Computed values

Cs2OsH7 [C2/c, monoclinic] | r²SCAN | electron effective mass 17.00 m_e
Na3Tl3SnO8 [R-3m, rhombohedral] | r²SCAN | electron effective mass 0.30 m_e